Q: What does DFT (r2SCAN) give for intermetallic Sc4NiZn2Ga (space group R-3m, No. 166)?
A: The magnitude of e²qQ/h at the Zn site is 2.07 MHz, the max. NQR freq. (Zn) is 0.621 MHz, the electric field gradient (EFG) V_zz at gallium nuclei is -1.40 ×10²¹ V/m², the η of the EFG at Ga is 0.00, the magnitude of e²qQ/h at the Ga site is 5.78 MHz and the max. NQR freq. (Ga) is 2.89 MHz.

Task: estimate the hybrid DFT (HSE06) result for CuMnScSe3 (space group P21/m).
Answer: calculated smallest direct gap 1.16 eV

Q: What does r2SCAN+rVV10 give for cesium rubidium potassium antimonide (CsRb4KSb2) (space group P-6m2, No. 187)?
A: The magnitude of e²qQ/h at the K site is 5.00 MHz and the max. NQR freq. (K) is 2.50 MHz.

Q: What does DFT (r2SCAN) give for barium iridium nitride (Ba2IrN2) (space group I4/mmm, No. 139)?
A: The atomic volume is 23 Å³ per atom.

Q: What does DFT (r2SCAN) give for ScMn2CP (space group Cmcm)?
A: The net magnetization is 0.0 μ_B/atom.

Q: What does DFT (r2SCAN) give for intermetallic Fe2NiAu (space group P4/mmm, No. 123)?
A: The abs(m_spin) on Fe (SOC) is 3.09 μB, the abs(m_spin) on Ni (SOC) is 0.83 μB and the net spin magnetisation including spin-orbit coupling is 6.80 μB per formula unit.

Q: What does DFT (r2SCAN) give for intermetallic MgHf2Rh2 (space group P4/mbm, No. 127)?
A: The closest Hf–Rh contact distance is 2.71 angstrom and the closest Mg–Rh contact distance is 2.96 angstrom.

Task: estimate the DFT (r2SCAN) result for La2Cu3AuAl4 (space group P-4m2).
Answer: hyperbolic window width 0.00 eV and ⟨ε_2^inter⟩ (800–2500 nm) 33